First-principles data

compound & functional & remark & result \\
\hline
non-crystalline tantalum niobium zirconium yttrium oxide (Nb/(Ta+Nb+Zr+Y) = 0.3, Zr/(Ta+Nb+Zr+Y) = 0.22, Y/(Ta+Nb+Zr+Y) = 0.1) & r²SCAN+rVV10 & a learned potential made the glass; this method failed its lab check; its conductivities tend to be low & Allen–Feldman κ at 600 K 0.886 W/mK \\
non-crystalline tantalum silicon aluminum oxide (Si/(Ta+Si+Al) = 0.23, Al/(Ta+Si+Al) = 0.08) & r²SCAN with HSE06's shift & a learned potential made the glass & calculated Tauc gap 4.847 eV; optical constant n at 633 nm 1.903 \\